Simulation summary

With r²SCAN + SOC, we obtain for Li₂CuAs (P6₃/mmc) (r2SCAN-optimized geometry) a mean Fermi velocity of 5.70 ×10⁵ m/s.

Calculations on Si–O bond cleavage in Si(OH)₂F-OSiH₃ (SiO₂ cluster model) by two HF molecules in aqueous solution (associative mechanism, 3 additional explicit waters, preformed etchant complex at 1 mol/L) with ωB97M-V/SMD//B3LYP-D4 (remark: this method missed its lab check) yield an electronic energy of the product complex relative to the separated reactants of -72.8 kJ/mol.

Calculations on the Ge_Si-V_Si associate in diamond cubic Si (spin state with total moment 1 μB for defect charge -1 and 0 μB for defect charge -2, metastable form of the defect at charge -1) with r²SCAN (remark: one vibration describes it poorly; one charge would lose its carrier to a band; such values missed their lab check) yield a Huang Rhys factor (charge -1, from the geometry of charge -2) of 14, an effective phonon energy (charge -1, along the -1/-2 configuration coordinate) of 14 meV, a Huang Rhys factor (charge -2, from the geometry of charge -1) of 17, an effective phonon energy (charge -2, along the -1/-2 configuration coordinate) of 16 meV and an emission width at 0 K (hole capture at charge -2) of 0.03 eV.

Calculations on gaseous ZrCl4(CO)⁻ (doublet, anion of: carbonyltetrachlorozirconium) with ωB97X-D3(BJ) yield a shortest Zr-Cl distance (center to ligand) of 2.403 Å, a longest Zr-Cl distance (center to ligand) of 2.436 Å, a Zr-C distance of 2.254 Å, a smallest C-Zr-Cl angle of 79 degrees, a largest C-Zr-Cl angle of 157 degrees and a smallest Cl-Zr-Cl angle of 94 degrees.

Calculations on half-Heusler MgNiBi (orientation-averaged, single crystal, diffuse surface scattering (p = 0)) with r²SCAN + SOC + a Boltzmann size-effect model (remark: not checked against measurements; its bulk resistivity comes from a calculation that missed its lab check) yield a thin-film resistivity at 295 K (5 nm thick) of 24.2 μΩ cm, a thin-film resistivity at 295 K (10 nm thick) of 18.1 μΩ cm, a thin-film resistivity at 295 K (20 nm thick) of 14.9 μΩ cm and a thin-film resistivity at 295 K (50 nm thick) of 12.9 μΩ cm.

With transition-state theory on HSE06-D3(BJ)//r²SCAN+rVV10, we obtain for the reaction Ru(tmm)(CO)3 → Ru(tmm)(CO)2* + CO (Ru(tmm)(CO)3 = tricarbonyl(trimethylenemethane)ruthenium) at a full inhibitor layer of 3-hexyne (bound by hexyne + H* → C6H11*; 3.0 per nm²), less one molecule per cell, on hydroxylated monoclinic ZrO₂(-111) with 4.5 bridging OH nm⁻² (surface cell area 1.33 nm², p = 10 Pa) (remark: not checked against measurements; an unconfirmed saddle; the reference layer relaxed to a lower form; the separated products may be too high; with estimated vibrations) a log10 of the net rate per site in s⁻¹, ignoring competing reactions (150 °C) of -19.1, a log10 of the net rate per site in s⁻¹, ignoring competing reactions (250 °C) of -15.6 and a log10 of the net rate per site in s⁻¹, ignoring competing reactions (350 °C) of -13.2.

With ωB97M-V//ωB97X-D3(BJ), we obtain for the gas-phase dissociation Sc(MeCp) → Sc + MeCp (remark: not checked against measurements) a bond dissociation energy at 0 K of 3.31 eV.

Calculations on F at a vacancy trap on the Si sublattice of Pd₂Si (P-62m) (the lowest of the inequivalent Si sites, F next to 1 Si, host Si displaced off the lattice sites, including the vacancy's formation, F taken from F2 gas, removed Si referred to the pure element) with r²SCAN (remark: not checked against measurements) yield a solution energy (without zero-point energy) of 0.31 eV and a solution energy (with zero-point energy) of 0.32 eV.

Calculations on Cl interstitial at the 1/3⟨11-20⟩{1-100} edge dislocation in Ru (P6₃/mmc) (b = 1/3⟨11-20⟩, ξ ∥ [0001], gliding on (1-100), periodic images of the defect 8.5 Å apart along the line) with GGA-PBEsol yield a distance from Cl to its nearest atom (at the core) of 2.24 Å, a Löwdin charge of Cl (at the core) of 0.24 e, a distance of its best site from the core's centre of 2.2 Å and an excess Voronoi volume of its best site in the clean core of 10.7 %.

Calculations on the reaction O-H* + MoCl5 → O-MoCl4* + HCl at a full inhibitor layer of aniline (bound by aniline + OH* → C6H6N* + H2O; 4.5 per nm²), less one molecule per cell, on amorphous Al₂O₃ surface with an OH density of 7.2 nm⁻² (1.11 nm² supercell) with r²SCAN+rVV10 (remark: a surface atom is drawn up, over an unknown barrier; an unconfirmed saddle; one patch of a glass that a learned potential made; the slab has a lower form) yield a Bader charge of the reacting O atom at the transition state of -1.30 e, a Bader charge of the reacting H atom at the transition state of 0.44 e, a Bader charge of the reacting Mo atom at the transition state of 2.01 e and a Bader charge of the reacting Cl atom at the transition state of -0.42 e.

With PBEsol + Boltzmann transport with a constant mean free path, we obtain for La4B2CI5 (C2/m) (r2SCAN structure, axes b < c < a) (remark: the same calculation in r2SCAN missed its lab check; without dispersion, so weakly bound layers or chains may lie too far apart; so anisotropic that a polycrystal's value can lie far from the mean; numerically unsure, as it hardly conducts in one direction) an apparent carrier density from the size of the mean Hall coefficient at 295 K of 0.131 ×10²² cm⁻³.

With r²SCAN, we obtain for the intrinsic stacking fault on (111) in Ag (Fm-3m) (under 3% compressive strain along the plane's normal, counting the work against that constant stress) (remark: not checked against measurements) a fault energy of 29.3 mJ/m².

Calculations on interstitial F in non-crystalline In-Ga oxide of metal ratio In:Ga = 3:1 (average over sites, Fermi energy at the conduction band bottom, with respect to ½F₂) with HISS (remark: a learned potential made the glass; not checked against measurements) yield a formation energy (charge -1) of -3.33 eV.

With B3LYP-D4/C-PCM with no outer waters, we obtain for the aqueous [WO₂(C₂H₄NO₂)(OH)₂]⁻ ion (distorted octahedral, singlet, ligand bound by 1 amine N and 1 carboxyl O; ligand, in any protonation state: glycinate) a O-H bond length of the most positive H of 0.969 Å, a zero-point energy of 269.5 kJ/mol and a coordination number of W of 6.

Calculations on gaseous RhMe3 (name: trimethylrhodium) with PBE0-D3(BJ)//ωB97X-D3(BJ) (remark: not checked against measurements) yield a vertical ionization energy of 7.89 eV, an adiabatic ionization energy of 7.73 eV, an adiabatic electron affinity of 0.35 eV and an anion vertical detachment energy of 1.71 eV.

Calculations on N on O's site in HfSiO4 (I41/amd) (charge 0, spin 1/2, about Cs symmetry, nucleus: O with 1 Si at 1.63 Å and 2 Hf at 2.11 to 2.26 Å, 3.04 Å from the atom with the most spin, mean of 2 alike) with r²SCAN on HSE06 geometries (remark: in a test radical the isotropic part was over 25% off the all-electron value) yield an isotropic ¹⁷O hyperfine coupling a of -2.47 MHz and an axial ¹⁷O hyperfine coupling b (A∥ = a + 2b) of -1.84 MHz.

With r²SCAN+rVV10, we obtain for NMe3 adsorbed on bare cubic TaN(100), distorted (adsorbed as the whole molecule, 0.65 per square nanometre) (remark: this method missed its lab check; the thin slab distorts; the surface is metastable, as it has a lower form) an adsorption energy (negative if bound) of -1.44 eV.

Calculations on aqueous Sn-O scission with F⁻ as the etching species (Sn(OH)₃-OSn(OH)₃ cluster for SnO₂) (microsolvated by 3 extra waters, 1 mol/L etchant, metal binds the entering ligand first) with PBE0-D3(BJ)/SMD//B3LYP-D4 (remark: this method missed its lab check; the change with temperature is unreliable; another path, with a much lower barrier, may be taken instead; the metal has fewer neighbors than in many solids, so may react far more easily than its film; the metal may hold too few waters; ωB97M-V's barriers on metals are below measured ones; forms with a further bridge, which can be much lower, were left out) yield a log10 of the Eyring rate per bond in s⁻¹ (80 °C, 1 mol/L of etchant) of 7.6.

Calculations on an O atom (neighbours Ga at 1.81 Å (which has 4 O), Zn at 1.86 Å (3 O), Ga at 1.99 Å (3 O); 2.67 Å from the defect) at an O vacancy holding two H (charge 0; as two H on metals; the missing O was bonded to 1 Ga and 2 Zn; nearest metals Ga at 1.8 Å, Zn at 2.0 Å, Zn at 2.8 Å, In at 2.9 Å and Ga at 3.7 Å) in InGaZnO₄ in a low-density amorphous state at 4.75 g/cm³ with r²SCAN (remark: not checked against measurements; a learned potential made the glass; with the core hole its sign may differ) yield an initial-state O 1s binding-energy shift (relative to its element's mean in the defect-free film) of 0.45 eV and an initial-state O 1s binding-energy shift (relative to the same atom without the defect) of -0.79 eV.

Calculations on an O atom (neighbours Zn at 1.95 Å (which has 4 O), Zn at 1.97 Å (4 O), In at 2.19 Å (6 O), In at 2.30 Å (6 O); 2.44 Å from the defect) at interstitial H (charge 0; as H on metal; nearest metals Zn at 1.7 Å, In at 2.4 Å, Zn at 2.8 Å, In at 2.9 Å and Zn at 3.1 Å) in amorphous InZnO_x (In/Zn = 1/2) with LAK on r²SCAN geometries (remark: a learned potential made the glass; the structure isn't a minimum in HSE06; this form is never the stable one in HSE06) yield a net s spin on the atom (in its PAW sphere) of 0.005 electrons and a net p spin on the atom (in its PAW sphere) of 0.157 electrons.

Calculations on gaseous GaCl3(NH3) (name: amminetrichlorogallium) with ωB97M-V//ωB97X-D3(BJ) yield a Ga 4s share of the extra electron's orbital in the fragmented anion of 36 %, a Cl 3p share of the extra electron's orbital in the fragmented anion of 34 %, a Ga 4p share of the extra electron's orbital in the fragmented anion of 22 %, a share of the extra electron's orbital in the fragmented anion that lies outside the free atoms' occupied shells of 6 % and a root-mean-square radius of the extra electron's orbital in the fragmented anion of 2.0 Å.

Calculations on an isolated pair of neutral He and Cd atoms (lowest electronic state found, relative to the separate atoms) with scalar-relativistic MP2 (remark: not checked against measurements) yield an interaction energy (1.3 Å apart) of 6.947 eV, an interaction energy (1.4 Å apart) of 4.948 eV, an interaction energy (1.5 Å apart) of 3.601 eV, an interaction energy (1.6 Å apart) of 2.669 eV, an interaction energy (1.8 Å apart) of 1.521 eV and an interaction energy (2 Å apart) of 0.887 eV.

Calculations on the reaction NH2(g) + H* → NH3(g) (abstraction by a radical) at a surface N adatom on H-terminated AlN(0001)-(2×2) with N adatoms (1.00 nm² surface cell) with rev-vdW-DF2//r²SCAN+rVV10 (remark: not checked against measurements; the surface has already gained unpaired spins) yield an adsorption energy before reaction (negative if bound) of -2.02 eV.

Calculations on HN(CH3)2 adsorbed on Al-terminated RuAl(100) with rev-vdW-DF2 (remark: this method missed its lab check) yield an adsorption energy (negative if bound) of -1.14 eV and a formation energy (against CH4(g), NH3(g) and H2(g)) of 0.75 eV.